crystal & symmetry & theory & remark & top optical phonon [cm-1] \\
\hline
Co4CuNi8 & C2/m, monoclinic & DFT (PBEsol) & without LO-TO splitting & 288 \\
LiNaO2Zn & C2/m, monoclinic & DFT (PBEsol) & without LO-TO splitting & 599 \\
H2PdRb2 & I4/mmm, tetragonal & DFT (PBEsol) & without LO-TO splitting & 1688 \\
HfIr5Ta4 & P4/mmm, tetragonal & PET-OMat-S (machine-learned potential) & without LO-TO splitting & 169 \\
Bi3Ca2In2 & C2/m, monoclinic & PET-OMAD-S (machine-learned potential) & doubtful: it relaxed to a cell whose proportions differ from the given one's by over 8%; without LO-TO splitting & 149 \\
Bi2Hf2PdRu & I-42d, tetragonal & DFT (PBEsol) & without LO-TO splitting & 203 \\
Ni3W4 & Cm, monoclinic & DFT (PBEsol) & without LO-TO splitting & 250 \\
TiV3 & P4/nmm, tetragonal & DFT (PBEsol) & without LO-TO splitting & 266 \\